- sp²-bonded amorphous BN, one N2 molecule, most stable location in one simulation box, center-to-nearest-atom distance in undisturbed glass: 3.13 Å, shortest contact: N···B 2.97 Å: r2SCAN on r2SCAN+rVV10 geometries (remark: not checked against measurements; the glass is a bond-switching model; for the intact gas, which may also react with the glass) solution energy E_sol (gas-phase reference, negative = bound) 0.00 eV
- (101) surface of α-cristobalite SiO2 with a single-silanol density of 4.9 nm⁻², O atom (in C2H7HfO3Zn; bonded to H, Hf and Zn) of the adsorbed product of the step Hf-O-H* + ZnEt2 → Hf-O-ZnEt* + C2H6 (earlier: HfCl4 binds at O-H and loses Cl as HCl, then H2O replaces the grafted group's Cl with OH, releasing HCl (three times)), adsorbed at an areal density of 0.61/nm²: r2SCAN ΔSCF on r2SCAN+rVV10 geometries (remark: not checked against measurements; the product may have lower forms) shift in O 1s core ionisation energy relative to oxygen attached to 2 H in H2O gas -2.00 eV, initial-state part of BE(O 1s) − BE(1s of O bonded to 2 H in H2O gas) 0.57 eV, core-hole screening part of the O 1s CLS relative to O coordinated to 2 H in an isolated H2O molecule -2.57 eV
- gaseous GaH2(NHtBu), name: (tert-butylamido)dihydridogallium: ωB97M-V//ωB97X-D3(BJ) vertical ionization energy 8.64 eV
- Σ13 (510)[001] symmetric tilt grain boundary in fluorite NiSi2: LAK + Landauer transport (remark: the same calculation in r2SCAN missed its lab check on pure metals' clean boundaries; a lower structure may exist) RA 4.15 fΩ m², electron reflection coefficient R (mean) 67.5 %, Landauer conductance divided by cross-sectional area 0.1627 ×10¹⁵ S/m²
- aqueous oxidation of the Si-As bond of Si(OH)3-AsH2 (a cluster model of arsenic-doped silicon) by peracetic acid, with 3 extra water molecules treated explicitly, 1 mol L⁻¹ etchant, oxidation via a multistep mechanism: ωB97M-V/SMD//B3LYP-D4 (remark: this method missed its lab check) relative electronic energy of the product complex (separated reactants set to zero) -454.3 kJ mol⁻¹
- C (carbon) (No. 227), uniaxial tension along [111] superimposed on a constant hydrostatic pressure of 4 GPa, other stress components relaxed, stress and strain relative to the hydrostatic state: r2SCAN (remark: not checked against measurements) ideal tensile strength (first maximum of the true stress) 90.4 GPa, critical engineering strain εc at peak tensile stress 12.5 %
- dangling bond of Si3≡Si• type near the Si(001)/Al2O3 interface, 0.9 Å into the Si from interface 1, the upper (001) face of Si against Al2O3, total charge 0, reaction: Si• + HF → Si-F + H: r2SCAN+rVV10 (remark: one path at one site in one model; the released atom ends up bonded, not free; more than one step, with one saddle converged; not checked against measurements) energy of the transition state relative to the final state 0.40 eV
- short-circuited ZrB2(0001)/Al0.67Sc0.33N(0001)/ZrB2(0001) capacitor with a wurtzite film and B-terminated electrodes, 8 cation monolayers, alloy ordered with zigzag chains of the minor cation, misfit taken up by straining the AlB2-type ZrB2, atomically abrupt interfaces, no domain walls: LDA on r2SCAN+rVV10 geometries (remark: not checked against measurements) out-of-plane electric field Ez inside the film (negative if antiparallel to P) 5.7 MV/cm
- Ta(CH2)(CH3) adsorbate on TaSi2(10-12), Si-terminated: rev-vdW-DF2 longest intra-adsorbate C-H bond length 1.12 Å
- gaseous Si(OEt)4, name: tetraethoxysilane (TEOS): ωB97M-V//ωB97X-D3(BJ) (remark: not checked against measurements) vertical ionization energy 10.04 eV, first adiabatic ionization energy 9.30 eV
- amorphous In-Ga oxide (In:Ga = 1:1), O atom (of a hydroxyl; neighbours Ga at 1.89 Å (which has 4 O), In at 2.28 Å (6 O); H at 0.971 Å; 0.97 Å from the defect) at an O vacancy holding two H (charge +2; as one H on metal and a hydroxyl; the missing O was bonded to 1 In and 2 Ga; nearest metals Ga at 1.8 Å, Ga at 1.9 Å, In at 2.4 Å, Ga at 3.4 Å and In at 3.8 Å): LAK ΔSCF on r2SCAN geometries (remark: a learned potential made the glass; without the cell's charged background, about 0.2 eV higher per unit of positive charge) O 1s XPS binding energy shift vs. the mean over O atoms in the defect-free film 1.54 eV
- oxygen vacancy (V_O) close to the interface between amorphous HfO2 and amorphous SiO2, 1.5 Å into the amorphous SiO2 from interface 1, total charge +1, reaction: H in the O vacancy → the vacancy + H on a nearby anion: HSE06 + transition-state theory with a kT/h prefactor (remark: one path at one site in one model; may include a change elsewhere in the stack; not checked against measurements) log10 of the forward rate constant (s⁻¹) from the ZPE-corrected barrier at 125 °C -17.8, log10 of the forward rate constant (s⁻¹) from the ZPE-corrected barrier at 400 °C -5.0, decadic logarithm of the ZPVE-corrected rate constant of the reverse reaction in s⁻¹ at 125 °C 8.8, decadic logarithm of the ZPVE-corrected rate constant of the reverse reaction in s⁻¹ at 400 °C 10.7
- RuCl(CO)3 adsorbate on Ru(0001): rev-vdW-DF2 shortest bond from adsorbate Ru to surface Ru 2.50 Å, minimum bond length from adsorbed-species carbon to surface ruthenium 2.02 Å, minimum bond length from adsorbed-species chlorine to surface ruthenium 2.45 Å, longest intra-adsorbate Ru-C bond length 2.03 Å, longest intra-adsorbate C-O bond length 1.25 Å, d_Ru–O of the adsorbed species 2.19 Å
- the Σ3 (771)/(113)[1-10] asymmetric tilt grain boundary in diamond-cubic Ge: r2SCAN (remark: from thin grains and few k-points, so it can be tenths of an eV off; the two grains' band edges are offset, which narrows the gap; a lower structure may exist) energy of the highest occupied state relative to the bulk valence-band top -0.09 eV, lowest empty level relative to the bulk CBM -0.13 eV
- RhAl (Pm-3m), randomly placed interstitial N atoms, 6.1 per 100 lattice sites: r2SCAN on PBEsol geometries (remark: a cell changed shape, which a film might not allow; not fully relaxed) approx. Rh share of PDOS(EF) 93 %, approx. Al share of PDOS(EF) 3 %, approx. N share of PDOS(EF) 4 %
- hydroxylated monoclinic ZrO2(-111) with 4.5 μ-OH per nm², after adsorbing 6.0 HCl/nm², surface unit cell of 1.33 nm²: r2SCAN+rVV10 (remark: a rebuilt layer, which a real surface needn't reach) valence band maximum of the slab relative to vacuum -7.78 eV, slab EC relative to the vacuum level -3.87 eV